r²SCAN run on ordered K₀.₇₅Li₀.₂₅F (Pm3̄m) (remark: doubtful: the cell and its end members may not have kept one structure) finished: E_mix (ref. LiF and KF, both Fm3̄m) = 177.6 meV atom⁻¹